Calculated properties

| Crystal | System | Theory | Remark | Result |
|---|---|---|---|---|
| gas-phase reaction MoCl2F3 + HF → MoClF4 + HCl | - | PBE0-D3(BJ)//ωB97X-D3(BJ) | the same calculation in ωB97M-V missed its lab check on activation energies; the saddle lies below the separated products | activation enthalpy at 298 K relative to the separated reactants on the doublet surface -3.8 kJ mol⁻¹ |
| bare monoclinic-phase ZrO2 (-111) substrate | surface Zr atom (bonded to 6 O, and to Cl of the adsorbate; 0.9 Å below the adsorbate-free surface's top heavy atom; one of 2 alike) beside intact adsorbed SiCl4, θ = 0.75 nm⁻² | r2SCAN ΔSCF on r2SCAN+rVV10 geometries | its lab check passed, but had no case like this; its calibration, in a metal, may not carry over; at best metastable, as a reacted form is lower; less sure for a transition metal in a compound | Zr 3d5/2 core-level binding energy (CLBE, from the surface's pre-adsorption vacuum level, aligned to one measured peak) 186.84 eV |